First-principles data

PET-OMAD-S (machine-learned potential) gives Li2VNbO6 in R3 an elastic stiffness constant C44 of 39.76 GPa, a Poisson's ratio from the Hill-averaged bulk and shear moduli of 0.288, a longitudinal wave speed cL in a polycrystal of 6.457 km s⁻¹, a shear sound speed (polycrystalline) of 3.523 km s⁻¹ and a Debye temperature ΘD from the average sound velocity of 544.3 K.

LDA gives ordered Cd0.5Zn0.5O in P-4m2 an elastic stiffness constant C44 of 37.68 GPa, a Poisson's ratio from the Hill-averaged bulk and shear moduli of 0.420, a longitudinal wave speed cL in a polycrystal of 5.111 km s⁻¹, a shear sound speed (polycrystalline) of 1.897 km s⁻¹ and a Debye temperature ΘD from the average sound velocity of 269.6 K.

PET-OMat-S (machine-learned potential) gives Ta2NbC3 in P-62m an elastic stiffness constant C44 of 136.3 GPa, a Poisson's ratio from the Hill-averaged bulk and shear moduli of 0.281, a longitudinal wave speed cL in a polycrystal of 6.316 km s⁻¹, a shear sound speed (polycrystalline) of 3.486 km s⁻¹ and a Debye temperature ΘD from the average sound velocity of 501.6 K.

Stillinger-Weber (force field) gives HgZn2SeTe2 in P3m1 an elastic stiffness constant C44 of 20.86 GPa, a Poisson's ratio from the Hill-averaged bulk and shear moduli of 0.338, a longitudinal wave speed cL in a polycrystal of 3.534 km s⁻¹, a shear sound speed (polycrystalline) of 1.749 km s⁻¹ and a Debye temperature ΘD from the average sound velocity of 192.7 K.

Stillinger-Weber (force field) gives Cd2HgSeTe2 in I-4m2 an elastic stiffness constant C44 of 24.01 GPa, a Poisson's ratio from the Hill-averaged bulk and shear moduli of 0.305, a longitudinal wave speed cL in a polycrystal of 3.320 km s⁻¹, a shear sound speed (polycrystalline) of 1.757 km s⁻¹ and a Debye temperature ΘD from the average sound velocity of 184.8 K.

SevenNet-l3i5 (machine-learned potential) predicts that ordered In0.5Ga0.5P in P-4m2 has an elastic stiffness constant C44 of 42.77 GPa, a Poisson's ratio from the Hill-averaged bulk and shear moduli of 0.259, an empirical-model Hv of 5.517 GPa, a longitudinal wave speed cL in a polycrystal of 5.089 km s⁻¹, a shear sound speed (polycrystalline) of 2.904 km s⁻¹ and a Debye temperature ΘD from the average sound velocity of 334.9 K.

SevenNet-0 (machine-learned potential) predicts that PrYO2F2 in R3m has an elastic stiffness constant C44 of 62.41 GPa, a Poisson's ratio from the Hill-averaged bulk and shear moduli of 0.300, a longitudinal wave speed cL in a polycrystal of 5.768 km s⁻¹, a shear sound speed (polycrystalline) of 3.082 km s⁻¹ and a Debye temperature ΘD from the average sound velocity of 419.5 K.

PET-MAD-S 1.6 (machine-learned potential) gives Al3N2As in P3m1 an elastic stiffness constant C44 of 67.61 GPa.

optB88-vdW predicts that fcc Pt has an elastic stiffness constant C44 of 67.11 GPa. As measured, it has a C44 of 77 GPa (fcc).

Stillinger-Weber (force field) gives HgCdSTe in P3m1 an elastic stiffness constant C44 of 21.16 GPa.

PBE predicts that Al3NP2 in P3m1 has an elastic stiffness constant C44 of 44.33 GPa, a Poisson's ratio from the Hill-averaged bulk and shear moduli of 0.287, an empirical-model Hv of 7.299 GPa, a longitudinal wave speed cL in a polycrystal of 8.004 km s⁻¹, a shear sound speed (polycrystalline) of 4.373 km s⁻¹ and a Debye temperature ΘD from the average sound velocity of 562.7 K.

PET-OMat-S (machine-learned potential) gives Al4In7GaN12 in P3m1 an elastic stiffness constant C44 of 59.17 GPa, a Poisson's ratio from the Hill-averaged bulk and shear moduli of 0.285, an empirical-model Hv of 10.60 GPa, a longitudinal wave speed cL in a polycrystal of 6.370 km s⁻¹, a shear sound speed (polycrystalline) of 3.491 km s⁻¹ and a Debye temperature ΘD from the average sound velocity of 483.0 K.

PET-OMat-S (machine-learned potential) predicts that YMnGa in P4/nmm has an elastic stiffness constant C44 of 31.68 GPa, a Poisson's ratio from the Hill-averaged bulk and shear moduli of 0.294, a longitudinal wave speed cL in a polycrystal of 4.166 km s⁻¹, a shear sound speed (polycrystalline) of 2.250 km s⁻¹ and a Debye temperature ΘD from the average sound velocity of 276.5 K.

PET-OMat-S+D3(BJ) (machine-learned potential) predicts that alpha-AlF3 in R-3c has an elastic stiffness constant C44 of 78.61 GPa.

LDA predicts that Ga3SbAs2 in I-4m2 has an elastic stiffness constant C44 of 49.98 GPa, a Poisson's ratio from the Hill-averaged bulk and shear moduli of 0.244, an empirical-model Hv of 6.058 GPa, a longitudinal wave speed cL in a polycrystal of 4.625 km s⁻¹, a shear sound speed (polycrystalline) of 2.691 km s⁻¹ and a Debye temperature ΘD from the average sound velocity of 308.1 K.

PET-MAD-S 1.6 (machine-learned potential) predicts that Ta5MoC6 in P-3m1 has an elastic stiffness constant C44 of 209.6 GPa.

PBE gives InBNAs in P3m1 an elastic stiffness constant C44 of 40.16 GPa, a Poisson's ratio from the Hill-averaged bulk and shear moduli of 0.260, a longitudinal wave speed cL in a polycrystal of 5.748 km s⁻¹, a shear sound speed (polycrystalline) of 3.274 km s⁻¹ and a Debye temperature ΘD from the average sound velocity of 436.2 K.

rigid-ion Morse (force field) predicts that MgCoTi2O6 in R3 has an elastic stiffness constant C44 of 51.92 GPa, a Poisson's ratio from the Hill-averaged bulk and shear moduli of 0.297, a longitudinal wave speed cL in a polycrystal of 7.782 km s⁻¹, a shear sound speed (polycrystalline) of 4.183 km s⁻¹ and a Debye temperature ΘD from the average sound velocity of 633.2 K.

PBE gives Ga3P2Sb in P3m1 (remark: doubtful: the k-mesh, or the interpolation on it, may be too coarse) an elastic stiffness constant C44 of 34.34 GPa, a Poisson's ratio from the Hill-averaged bulk and shear moduli of 0.335, an empirical-model Hv of 3.432 GPa, a longitudinal wave speed cL in a polycrystal of 4.470 km s⁻¹, a shear sound speed (polycrystalline) of 2.228 km s⁻¹ and a Debye temperature ΘD from the average sound velocity of 258.9 K.

SevenNet-0 (machine-learned potential) gives Sc2BiAlO6 in R3 an elastic stiffness constant C44 of 61.87 GPa, a Poisson's ratio from the Hill-averaged bulk and shear moduli of 0.324, a longitudinal wave speed cL in a polycrystal of 6.361 km s⁻¹, a shear sound speed (polycrystalline) of 3.249 km s⁻¹ and a Debye temperature ΘD from the average sound velocity of 471.4 K.

PET-OMat-S (machine-learned potential) predicts that Co6Cu in P-3m1 has an elastic stiffness constant C44 of 67.46 GPa, a Poisson's ratio from the Hill-averaged bulk and shear moduli of 0.284, a longitudinal wave speed cL in a polycrystal of 5.525 km s⁻¹, a shear sound speed (polycrystalline) of 3.033 km s⁻¹ and a Debye temperature ΘD from the average sound velocity of 453.3 K.

PBEsol predicts that Cd3S2Te in P3m1 has an elastic stiffness constant C44 of 12.64 GPa, a Poisson's ratio from the Hill-averaged bulk and shear moduli of 0.368, a longitudinal wave speed cL in a polycrystal of 3.703 km s⁻¹, a shear sound speed (polycrystalline) of 1.692 km s⁻¹ and a Debye temperature ΘD from the average sound velocity of 187.6 K.

r2SCAN predicts that Sn3Si in P-4m2 has an elastic stiffness constant C44 of 38.87 GPa, a Poisson's ratio from the Hill-averaged bulk and shear moduli of 0.246, an empirical-model Hv of 4.758 GPa, a longitudinal wave speed cL in a polycrystal of 4.269 km s⁻¹, a shear sound speed (polycrystalline) of 2.477 km s⁻¹ and a Debye temperature ΘD from the average sound velocity of 260.4 K.

PBE gives BaSrHgAs2 in P3m1 an elastic stiffness constant C44 of 20.09 GPa.

PET-OMAD-S+D3(BJ) (machine-learned potential) predicts that B3AlP4 in P-4m2 has an elastic stiffness constant C44 of 84.02 GPa, a Poisson's ratio from the Hill-averaged bulk and shear moduli of 0.241, an empirical-model Hv of 13.04 GPa, a longitudinal wave speed cL in a polycrystal of 9.348 km s⁻¹, a shear sound speed (polycrystalline) of 5.458 km s⁻¹ and a Debye temperature ΘD from the average sound velocity of 764.0 K.

PBE+D3(BJ) gives GeSSe in P3m1 an elastic stiffness constant C44 of 11.19 GPa and a Poisson's ratio from the Hill-averaged bulk and shear moduli of 0.264.

PET-OMat-S (machine-learned potential) gives Ga3NAs2 in P3m1 an elastic stiffness constant C44 of 35.42 GPa.

PET-OMat-S (machine-learned potential) predicts that LiInTe2 in I-42d (lattice parameters set to LiGaTe2 values) has an elastic stiffness constant C44 of 14.98 GPa, a Poisson's ratio from the Hill-averaged bulk and shear moduli of 0.371, a longitudinal wave speed cL in a polycrystal of 3.111 km s⁻¹, a shear sound speed (polycrystalline) of 1.407 km s⁻¹ and a Debye temperature ΘD from the average sound velocity of 150.8 K.

SevenNet-0 (machine-learned potential) gives Ba2Ag2PBi in P-6m2 an elastic stiffness constant C44 of 15.19 GPa.

AM05 gives bcc W an elastic stiffness constant C44 of 154.6 GPa, a Poisson's ratio from the Hill-averaged bulk and shear moduli of 0.293, a longitudinal wave speed cL in a polycrystal of 5.323 km s⁻¹, a shear sound speed (polycrystalline) of 2.878 km s⁻¹ and a Debye temperature ΘD from the average sound velocity of 382.1 K. In experiments on it, the C44 is 153 GPa (single crystal), the Poisson's ratio is 0.284 (bcc), the longitudinal speed of sound is 5.22 km/s (ultrasonic), the transverse speed of sound is 2963 m/s (isotropic, derived from tabulated elastic moduli) and the Debye temperature is 388 K (calorimetric).

MACE-MPA-0 (machine-learned potential) gives Te2MoO9 in P-3m1 an elastic stiffness constant C44 of 160.3 GPa, a Poisson's ratio from the Hill-averaged bulk and shear moduli of 0.235, a longitudinal wave speed cL in a polycrystal of 7.792 km s⁻¹, a shear sound speed (polycrystalline) of 4.588 km s⁻¹ and a Debye temperature ΘD from the average sound velocity of 627.5 K.

PET-MAD-S 1.6 (machine-learned potential) predicts that Al3As2Sb in I-4m2 has an elastic stiffness constant C44 of 46.61 GPa, a Poisson's ratio from the Hill-averaged bulk and shear moduli of 0.258, an empirical-model Hv of 5.318 GPa, a longitudinal wave speed cL in a polycrystal of 5.266 km s⁻¹, a shear sound speed (polycrystalline) of 3.006 km s⁻¹ and a Debye temperature ΘD from the average sound velocity of 340.0 K.